| Formula | Space group | System | Theory | Remark | Energy of formation [eV] | experiment |
|---|---|---|---|---|---|---|
| MgInAlO<sub>4</sub> | R3m | neutral aluminum antisite on the indium site (Al<sub>In</sub>), 28-atom cell, from the pure elements | DFT-PBEsol | - | -2.84 | - |
| ordered CoGe<sub>0.25</sub>Si<sub>0.75</sub> | R3 | neutral vacant cobalt site (Va<sub>Co</sub>) (next to 6 Co, 2 Ge and 5 Si), 32-atom cell, from the pure elements | WC | doubtful: it includes the strain energy of another functional's geometry | 1.09 | - |
| Lu<sub>2</sub>NbVO<sub>8</sub> | I-4 | neutral lithium interstitial (Li<sub>i</sub>), 24-atom cell, from the pure elements | DFT-PBEsol | - | -0.34 | - |
| ordered In<sub>0.25</sub>Ga<sub>0.5</sub>Al<sub>0.25</sub>Sb | R3m | neutral vacant gallium site (Va<sub>Ga</sub>) (site 2 of 2), 32-atom cell, from the pure elements | AM05 | doubtful: it includes the strain energy of another functional's geometry | 2.11 | - |
| NaCl-type YBi | - | neutral vacant yttrium site (Va<sub>Y</sub>), 32-atom cell, Y-rich | MACE-MPA-0 (machine-learned potential) | - | 3.51 | - |
| rock salt LaSe | - | neutral vacant lanthanum site (Va<sub>La</sub>), 32-atom cell, La-rich | rev-vdW-DF2 | doubtful: it includes the strain energy of another functional's geometry | 1.83 | - |
| Zn<sub>6</sub>S<sub>4</sub>SeTe | P3m1 | neutral sulfur self-interstitial (S<sub>i</sub>), 36-atom cell, from the pure elements | DFT-PBEsol | - | 1.56 | - |
| YScGaN<sub>3</sub> | P3m1 | neutral yttrium antisite on the gallium site (Y<sub>Ga</sub>), 24-atom cell, from the pure elements | DFT (r2SCAN) | - | -2.56 | - |
| Pb<sub>3</sub>STe<sub>2</sub> | I4/mmm | neutral vacant lead site (Va<sub>Pb</sub>) (next to 1 S and 5 Te), 30-atom cell, from the pure elements | DFT-PBE | doubtful: it includes the strain energy of another functional's geometry | 1.48 | - |
| ordered Ge<sub>0.25</sub>Si<sub>0.75</sub> | P3m1 | neutral vacant germanium site (Va<sub>Ge</sub>) (site 4 of 4), 48-atom cell, Si-rich | DFT (r2SCAN) | - | 3.91 | - |
| ZrTiN<sub>2</sub>O | Cc | neutral vacant nitrogen site (Va<sub>N</sub>) (site 2 of 2), 30-atom cell, from the pure elements | DFT (r2SCAN) | doubtful: it includes the strain energy of another functional's geometry | 3.33 | - |
| hexagonal diamond Si | P6<sub>3</sub>/mmc | neutral vacancy (Va<sub>Si</sub>), 48-atom cell, from the pure elements | PET-OMat-S (machine-learned potential) | - | 3.60 | Si (Fd-3m): vacancy formation energy = 3.6 eV (error 0.5 eV) |
| LaYO<sub>3</sub> | P3m1 | neutral vacant oxygen site (Va<sub>O</sub>) (site 3 of 9), 45-atom cell, from the pure elements | DFT-PBE | doubtful: it includes the strain energy of another functional's geometry | 5.97 | - |
| rock salt ZnO | Fm-3m | neutral vacant zinc site (Va<sub>Zn</sub>), 54-atom cell, O-rich | DFT-PBEsol | - | 1.09 | - |
| Ga<sub>4</sub>ScAlAs<sub>6</sub> | Cm | neutral hydrogen interstitial (H<sub>i</sub>), 36-atom cell, from the pure elements | DFT-PBE | - | 0.76 | - |
| Ge2SbGaTe5 | P3m1 | neutral Sb vacancy, 36-atom cell, from the pure elements | MACE-MPA-0 (machine-learned potential) | doubtful: it includes the strain energy of another functional's geometry | 0.71 | - |
| In<sub>4</sub>Al<sub>2</sub>As<sub>3</sub>Sb<sub>3</sub> | P1 | neutral vacant antimony site (Va<sub>Sb</sub>) (next to 4 In), 24-atom cell, from the pure elements | DFT (LDA) | doubtful: it includes the strain energy of another functional's geometry | 2.03 | - |
| NaOH | Pbcm | neutral lithium interstitial (Li<sub>i</sub>), 24-atom cell, from the pure elements | DFT (r2SCAN) | doubtful: the cell isn't fully relaxed | 1.69 | - |
| Hf3ZrO8 | P-4m2 | neutral F interstitial, 48-atom cell, from the pure elements | SevenNet-0 (machine-learned potential) | - | -0.43 | - |
| ordered Ga<sub>0.5</sub>Al<sub>0.5</sub>As | Cm | neutral vacant arsenic site (Va<sub>As</sub>) (site 6 of 6), 36-atom cell, from the pure elements | DFT-PBEsol | - | 3.21 | - |
| InGa<sub>2</sub>As<sub>3</sub> | P3m1 | neutral indium antisite on the gallium site (In<sub>Ga</sub>) (site 2 of 2), 24-atom cell, from the pure elements | PBE+D3 | doubtful: it includes the strain energy of another functional's geometry | 0.20 | - |
| CsH<sub>2</sub>PO<sub>4</sub> | P2<sub>1</sub>/m | neutral vacant oxygen site (Va<sub>O</sub>) (site 1 of 3), 32-atom cell, from the pure elements | SevenNet-l3i5+D3(BJ) (machine-learned potential) | - | 3.38 | - |
| WO3 | Pm-3m | neutral W vacancy, 32-atom cell, O-rich | DFT-PBEsol | doubtful: it includes the strain energy of another functional's geometry | 9.82 | - |
| TiSi | Cmmm | neutral vacant silicon site (Va<sub>Si</sub>), 32-atom cell, Ti-rich | DFT-PBE | - | 0.93 | - |